Calculated properties

Task: estimate the r²SCAN result for the crystalline CuPt/a-ZrO₂ interface (remark: a learned potential made the glass; this method failed its lab check).
Answer: effective work function 5.133 eV

Task: estimate the r²SCAN with hybrid band edges result for amorphous Hf0.6Zr0.4O2 on 4H-SiC (remark: a learned potential made the glass).
Answer: hole barrier 2.081 eV

Task: estimate the r²SCAN+rVV10 with HSE06 band edges result for P63/mmc Zn(0001) on P43212 ZnP2(001) (remark: this method failed a lab check: a barrier's change between two metals on one substrate).
Answer: electron barrier 0.92 eV and hole barrier 1.21 eV

Task: estimate the r²SCAN+rVV10 with HSE06 band edges result for the La₂O₃(110) (Ia3̄)/InSb(110) (F4̄3m) heterointerface.
Answer: valence offset (film less substrate) -2.05 eV and conduction offset (film less substrate) 2.77 eV

Task: estimate the r²SCAN+rVV10 with HSE06 band edges result for the Bi₂Te₂S(0001) (R3̄m)/HfO₂(101) (P4₂/nmc) heterointerface.
Answer: valence offset (film less substrate) 2.87 eV

Task: estimate the HSE06 with spin–orbit coupling result for InAs/GaAs0.3125Sb0.6875 on InAs(001).
Answer: electron barrier from the first layer into the second 0.553 eV, hole barrier from the first layer into the second -0.500 eV, calculated first layer's gap 0.300 eV and calculated second layer's gap 0.353 eV

Q: What does r²SCAN give for a solid solution of silicon in rhodium at a temperature of 700 K?
A: The free energy of segregation to grain boundaries is -0.777 eV, the segregation energy at the deepest site is -0.989 eV and the volume added per dissolved atom is -1.770 Å³.

Task: estimate the r²SCAN+rVV10 with HSE06 band edges result for the K₃As(101̄0) (P6₃/mmc)/Zn₂SnO₄(011) (Imma) [spinel (111)] heterointerface.
Answer: valence offset (film less substrate) 2.48 eV and conduction offset (film less substrate) 0.40 eV

Q: What does r²SCAN+rVV10 give for Ag(111) (Fm3̄m) deposited on BiGaO₃(100) (Pcca) (remark: this method failed a lab check: work of separation)?
A: The work of separation is 0.75 J/m².

Task: estimate the r²SCAN+rVV10 result for Ti₆O(0001) (P3̄1c) deposited on BN(0001) (P6₃/mmc) (remark: this method failed a lab check: work of separation).
Answer: work of separation 1.00 J/m²

Q: What does a dielectric-dependent hybrid with spin–orbit coupling give for BiGaO3/PbHf0.5Ge0.5O3 on PbHf0.5Ge0.5O3(001) (remark: this method failed a lab check: barrier for electrons)?
A: The electron barrier from the first layer into the second is 0.365 eV.

Q: What does r²SCAN+rVV10 with HSE06 band edges give for the single-layer WSi₂N₄/IrTe₂ interface (remark: this method failed a lab check: a barrier's change between two contacts, against spectra)?
A: The electron barrier is 1.975 eV and the hole barrier is 0.719 eV.